First-principles data

[DFT-PBEsol] intermetallic CoPd3Ni2 [Amm2]: longest distance from Pd to its first shell of neighbours = 2.716 Å